monoclinic HfO2 in P21/c, N on O's site next to N on O's site, on the O site with 3 Hf neighbours at a mean 2.08 Å and the O site with 3 Hf neighbours at a mean 2.08 Å, net spin 2 μB at charge +2 and 1 μB at charge +1 by r2SCAN meta-GGA (remark: the spin is unsure; the host also self-traps holes; such barriers missed their lab check, and real ones can be far lower) => classical activation energy for hole capture at charge +1, from the CC diagram 0.09 eV, ΔEb for h⁺ capture (Marcus), initial charge state +1 0.08 eV